Simulation summary

Compound, Symmetry, Method, Remark, E_form [eV per atom]
Zr₄Ta₂Si₄C, C2/m, SCAN, doubtful: it includes the strain energy of another functional's geometry, -0.45
Ti₂GaGe₃, Amm2, LDA, doubtful: it includes the strain energy of another functional's geometry, -0.54
Y₆RuSb₂, P6̄2m, WC, doubtful: it includes the strain energy of another functional's geometry, -0.72
VWAsP, Pmn21, rMS-RPBEl, doubtful: it includes the strain energy of another functional's geometry, -0.43
LiYS₂, I4₁/amd, GGA-PBEsol, -, -1.90
SnSiGe₂C₄, I2₁2₁2₁, LDA, doubtful: it includes the strain energy of another functional's geometry, 0.38
ZrFePd₄, F4̄3m, r2SCAN-L, doubtful: it includes the strain energy of another functional's geometry, -0.17
Al₄PAsSb₂, Amm2, r²SCAN, -, -0.41
Ta₂MoWIr₆Co₆, Imm2, vdW-DF-cx, doubtful: it includes the strain energy of another functional's geometry, -0.35
MgTiAu₄, Cmmm, OFR2, doubtful: it includes the strain energy of another functional's geometry, -0.50
Hf10ZrTiSn4Ge2, Imm2, LDA, doubtful: it includes the strain energy of another functional's geometry, -0.51
Y₃NiTe, P2₁/m, GGA-PBEsol, -, -0.75